Calculated properties

rhombohedral BiAlO3 (R3c), -2.25% biaxial strain in the (0001) plane by r2SCAN (remark: doubtful) → hole conductivity effective mass (directional harmonic mean) 1.858 m0
ordered Sn₀.₅Si₁.₅GeC (Amm2), P = 3 GPa by PBEsol → density of states N(E) averaged over approximately EF ± 0.2 eV 0.210 states/eV per atom
gahnite (ZnAl₂O₄) by r2SCAN → computed minimum direct band gap 4.771 eV
C40 TaGe₂, (0001)-plane biaxial strain: +0.75% by CHGNet 0.3.0 (machine-learned potential) → elastic strain energy 1.201 meV per atom, mean in-plane stress σ∥ (positive = tensile) 1.441 GPa
CoPt₃GeSi₃ (Pm) by LAK → density of states N(E) averaged over approximately EF ± 0.2 eV 0.277 states/eV per atom
Hf₂ZrNbS₈ (P-3m1) by rev-vdW-DF2 → density of states N(E) averaged over approximately EF ± 0.4 eV 0.221 states/eV per atom
YScInN₃ (Cm) by PBE → computed minimum direct band gap 1.038 eV
cubic RbTaO₃ by GW (G0W0@PBE) → computed minimum direct band gap 3.526 eV